Computed values

amorphous Ga2O3 (a-Ga2O3), O atom (bonded to 3 Ga; 3.01 Å from the defect) at an O vacancy holding two H (charge 0; as two H on metals; the missing O was bonded to 3 Ga; nearest metals Ga at 1.6 Å, Ga at 1.8 Å, Ga at 2.7 Å, Ga at 2.8 Å and Ga at 3.4 Å) | r2SCAN (remark: such values missed their lab check; a learned potential made the glass) | ¹⁷O quadrupolar coupling constant C_Q: 4.08 MHz | electric field gradient asymmetry parameter: 0.65
amorphous InGaZnO4, O atom (bonded to 3 Zn; to 1 In and 3 Zn without the defect; 2.10 Å from the defect) at interstitial H (charge +1; as a hydroxyl; nearest metals Zn at 2.4 Å, In at 2.7 Å, In at 2.9 Å, Zn at 2.9 Å and In at 2.9 Å) | r2SCAN (remark: such values missed their lab check; a learned potential made the glass; includes a lasting rearrangement of the glass) | ¹⁷O quadrupolar coupling constant C_Q: 2.61 MHz | electric field gradient asymmetry parameter: 0.14
amorphous In-Ga-Zn oxide (In:Ga:Zn = 5:1:3), O atom (bonded to 2 In and 1 Ga at 1.80 to 2.19 Å), defect-free, quenched sample 1 | HSE06 on r2SCAN geometries (remark: such values missed their lab check; a learned potential made the glass) | ¹⁷O quadrupolar coupling constant C_Q: 4.18 MHz
amorphous In-Ga-Zn-O (In:Ga:Zn = 2:1:1), O atom (bonded to 1 In, 1 Ga and 1 Zn; 3.13 Å from the defect) at interstitial H (charge -1; as a hydroxyl; nearest metals Zn at 2.5 Å, Ga at 2.8 Å, In at 2.8 Å, In at 3.0 Å and In at 3.0 Å) | r2SCAN (remark: such values missed their lab check; a learned potential made the glass; it may ionize in a larger cell; metals trap two of the electrons, and in HSE06 such forms are almost never as stable as charge +1) | ¹⁷O quadrupolar coupling constant C_Q: 3.98 MHz | electric field gradient asymmetry parameter: 0.72
amorphous In-Ga-Zn-O (In:Ga:Zn = 1:4:1), O atom (bonded to 2 In and 2 Ga; 2.49 Å from the defect) at an O vacancy holding one H (charge -1; as H on metal; the missing O was bonded to 1 In and 2 Ga; nearest metals Ga at 1.4 Å, In at 1.9 Å, Ga at 2.1 Å, In at 3.4 Å and Ga at 3.5 Å) | LAK on r2SCAN geometries (remark: such values missed their lab check; a learned potential made the glass; metals trap two of the electrons, and in HSE06 such forms are almost never as stable as charge +1; the sign means little, as η is near 1) | ¹⁷O quadrupolar coupling constant C_Q: 2.43 MHz
amorphous In-Ga-Zn-O (In:Ga:Zn = 1:1:2), O atom (bonded to 2 In and 1 Ga at 1.81 to 2.10 Å), defect-free, melt-quenched sample 6 | r2SCAN with semicore states (remark: such values missed their lab check; a learned potential made the glass) | ¹⁷O quadrupolar coupling constant C_Q: 4.40 MHz
amorphous In-Ga-Zn oxide (In:Ga:Zn = 10:1:1), O atom (bonded to 4 In; 3.90 Å from the defect) at interstitial H (charge +1; as a hydroxyl; nearest metals In at 2.6 Å, In at 2.6 Å, In at 3.0 Å, In at 3.1 Å and In at 3.2 Å) | HSE06 on r2SCAN geometries (remark: such values missed their lab check; a learned potential made the glass; includes a lasting rearrangement of the glass) | ¹⁷O quadrupolar coupling constant C_Q: -4.03 MHz
amorphous In-Ga-Zn oxide (In:Ga:Zn = 3:1:2), O atom (bonded to 1 In and 2 Ga; 2.53 Å from the defect) at interstitial H (charge -1; as H on metal; nearest metals In at 1.7 Å, Ga at 2.9 Å, In at 3.0 Å, In at 3.4 Å and In at 3.4 Å) | r2SCAN (remark: such values missed their lab check; a learned potential made the glass; usually not the lowest form at this charge) | ¹⁷O quadrupolar coupling constant C_Q: 6.21 MHz | electric field gradient asymmetry parameter: 0.16
amorphous In-Ga-Zn oxide (In:Ga:Zn = 1:1:4), O atom (bonded to 2 In, 1 Ga and 1 Zn; 3.18 Å from the defect) at an O vacancy (charge 0; the missing O was bonded to 1 Ga and 3 Zn; nearest metals Zn at 1.5 Å, Ga at 1.6 Å, Zn at 2.2 Å, Zn at 2.6 Å and Zn at 2.8 Å) | r2SCAN (remark: such values missed their lab check; a learned potential made the glass; includes a lasting rearrangement of the glass) | ¹⁷O quadrupolar coupling constant C_Q: -1.56 MHz | electric field gradient asymmetry parameter: 0.49
amorphous In-Ga-Zn oxide (In:Ga:Zn = 1:3:2), O atom (bonded to 1 Ga and 3 Zn at 1.87 to 2.15 Å), defect-free, quenched sample 1 | r2SCAN (remark: such values missed their lab check; a learned potential made the glass) | ¹⁷O quadrupolar coupling constant C_Q: -3.03 MHz | electric field gradient asymmetry parameter: 0.67
amorphous In-Ga-Zn-O (In:Ga:Zn = 4:2:3), O atom (bonded to 2 In and 2 Ga; 2.86 Å from the defect) at an O vacancy holding two H (charge 0; as two H on metals; the missing O was bonded to 3 In and 1 Zn; nearest metals Zn at 2.1 Å, In at 2.2 Å, In at 2.3 Å, In at 2.5 Å and Zn at 3.1 Å) | HSE06 on r2SCAN geometries (remark: such values missed their lab check; a learned potential made the glass) | ¹⁷O quadrupolar coupling constant C_Q: 1.85 MHz
amorphous In-Ga-Zn-O (In:Ga:Zn = 2:2:1), O atom (bonded to 2 In, 1 Ga and 1 Zn; 3.92 Å from the defect) at interstitial H (charge -1; as a hydroxyl; nearest metals In at 2.6 Å, In at 2.6 Å, In at 2.8 Å, Zn at 3.1 Å and In at 3.2 Å) | LAK on r2SCAN geometries (remark: such values missed their lab check; a learned potential made the glass; metals trap two of the electrons, and in HSE06 such forms are almost never as stable as charge +1; includes a lasting rearrangement of the glass; the sign means little, as η is near 1) | ¹⁷O quadrupolar coupling constant C_Q: 2.92 MHz
amorphous In-Ga-Zn-O (In:Ga:Zn = 3:2:1), O atom (bonded to 2 Ga and 1 Zn at 1.79 to 1.95 Å), defect-free, melt-quenched sample 1 | LAK on r2SCAN geometries (remark: such values missed their lab check; a learned potential made the glass) | ¹⁷O quadrupolar coupling constant C_Q: 3.79 MHz
amorphous In-Ga oxide (In:Ga = 3:1), O atom (neighbours Ga at 1.81 Å (which has 4 O), In at 2.06 Å (5 O), In at 2.37 Å (6 O); 2.35 Å from the defect) at interstitial H (charge -1; as H on metal; nearest metals In at 1.8 Å, In at 2.0 Å, Ga at 2.8 Å, In at 3.0 Å and Ga at 3.1 Å) | r2SCAN (remark: such values missed their lab check; a learned potential made the glass; usually not the lowest form at this charge) | ¹⁷O quadrupolar coupling constant C_Q: 4.85 MHz | electric field gradient asymmetry parameter: 0.72
amorphous InZnO_x (In/Zn = 1/1), O atom (bonded to 2 In and 2 Zn; 2.97 Å from the defect) at an O vacancy holding two H (charge 0; as two H on metals; the missing O was bonded to 3 In and 1 Zn; nearest metals Zn at 1.9 Å, In at 2.1 Å, In at 2.2 Å, In at 2.7 Å and Zn at 3.2 Å) | LAK on r2SCAN geometries (remark: such values missed their lab check; a learned potential made the glass) | ¹⁷O quadrupolar coupling constant C_Q: -1.53 MHz
amorphous In-Ga-Zn-O (In:Ga:Zn = 4:1:1), O atom (bonded to 3 In and 1 Ga; 3.32 Å from the defect) at interstitial H (charge -1; as H on metal; nearest metals In at 1.9 Å, Zn at 2.0 Å, In at 2.0 Å, Ga at 3.2 Å and In at 3.5 Å) | LAK on r2SCAN geometries (remark: such values missed their lab check; a learned potential made the glass; usually not the lowest form at this charge) | ¹⁷O quadrupolar coupling constant C_Q: 2.09 MHz
amorphous In-Ga-Zn-O (In:Ga:Zn = 3:1:1), O atom (bonded to 4 In at 2.13 to 2.30 Å), defect-free, melt-quenched sample 4 | LAK on r2SCAN geometries (remark: such values missed their lab check; a learned potential made the glass) | ¹⁷O quadrupolar coupling constant C_Q: 1.91 MHz
amorphous In2O3 (a-In2O3), O atom (bonded to 4 In; 3.06 Å from the defect) (the lower in coupling of 2 such) at an O vacancy holding two H (charge 0; as two H on metals; the missing O was bonded to 4 In; nearest metals In at 2.1 Å, In at 2.4 Å, In at 2.7 Å, In at 2.8 Å and In at 3.5 Å) | LAK on r2SCAN geometries (remark: such values missed their lab check; a learned potential made the glass; includes a lasting rearrangement of the glass; the sign means little, as η is near 1) | ¹⁷O quadrupolar coupling constant C_Q: 1.39 MHz
amorphous InZnO_x (In/Zn = 1/2), O atom (bonded to 2 In and 2 Zn; 3.55 Å from the defect) at an O vacancy holding one H (charge +1; as H on metal; the missing O was bonded to 1 In and 2 Zn; nearest metals Zn at 1.9 Å, In at 2.0 Å, Zn at 2.0 Å, In at 3.2 Å and Zn at 3.3 Å) | HSE06 on r2SCAN geometries (remark: such values missed their lab check; a learned potential made the glass) | ¹⁷O quadrupolar coupling constant C_Q: 5.56 MHz
amorphous InZnO_x (In/Zn = 1/5), O atom (bonded to 4 Zn; 3.93 Å from the defect) at interstitial H (charge -1; as a hydroxyl; nearest metals Zn at 2.3 Å, Zn at 2.3 Å, Zn at 2.6 Å, Zn at 2.7 Å and Zn at 2.9 Å) | LAK on r2SCAN geometries (remark: such values missed their lab check; a learned potential made the glass; it may ionize in a larger cell; metals trap two of the electrons, and in HSE06 such forms are almost never as stable as charge +1) | ¹⁷O quadrupolar coupling constant C_Q: -1.68 MHz